Simulation summary

zinc-blende Ge₀.₅Si₀.₅, Pt interstitial, ordered structure, neutral charge state, defect concentration 1×10²⁰ cm⁻³
functional: PBEsol (partly with r2SCAN force constants) + T-matrix and Boltzmann transport
remark: the same calculation in r2SCAN missed its lab check; from a small supercell, whose images affect the defect strongly; the real, disordered material conducts heat much less well; rough, as an atom is too loosely held to be harmonic
mean phonon-defect scattering rate from the force-constant change alone (0.5 THz): 0.0087 ns⁻¹
mean phonon-defect scattering rate from the force-constant change alone (1 THz): 0.16 ns⁻¹
mean phonon-defect scattering rate from the force-constant change alone (1.5 THz): 1.4 ns⁻¹
mean phonon-defect scattering rate from the force-constant change alone (2 THz): 55 ns⁻¹
mean phonon-defect scattering rate from the force-constant change alone (3 THz): 89 ns⁻¹
mean phonon-defect scattering rate from the force-constant change alone (4 THz): 100 ns⁻¹